r²SCAN predicts that Mo on Y's site in YAl3N4 (Cm) (an ordered alloy) has a distance from the Mo atom to its nearest neighbour, N (charge +3) of 1.83 Å, a displacement of the Mo atom from the lattice site (charge +3) of 0.04 Å, a distance from the Mo atom to its nearest neighbour, N (charge +1) of 1.98 Å and a displacement of the Mo atom from the lattice site (charge +1) of 0.12 Å.
r²SCAN gives Mo on B's site in Al7BN8 (Cm) (an ordered alloy) a distance from the Mo atom to its nearest neighbour, N (charge -1) of 2.16 Å and a displacement of the Mo atom from the lattice site (charge -1) of 0.28 Å.
DD-RSH-CAM predicts that Mo at an interstitial site (Mo_i) in hexagonal boron nitride has a distance from the Mo atom to its nearest neighbour, N (charge +3) of 2.24 Å, a distance from the Mo atom to its nearest neighbour, N (charge +2) of 2.25 Å, a distance from the Mo atom to its nearest neighbour, N (charge +1) of 2.27 Å, a distance from the Mo atom to its nearest neighbour, B (charge 0) of 2.28 Å and a distance from the Mo atom to its nearest neighbour, B (charge -2) of 2.20 Å.
HSE06 gives a Mo dopant on a Ga site (MoGa) in ordered Ga0.125Al0.875N (Cm, #8) (an ordered alloy) a distance from the Mo atom to its nearest neighbour, N (charge +3) of 1.85 Å, a displacement of the Mo atom from the lattice site (charge +3) of 0.04 Å, a distance from the Mo atom to its nearest neighbour, N (charge +2) of 1.89 Å, a displacement of the Mo atom from the lattice site (charge +2) of 0.09 Å, a distance from the Mo atom to its nearest neighbour, N (charge +1) of 1.96 Å and a displacement of the Mo atom from the lattice site (charge +1) of 0.15 Å.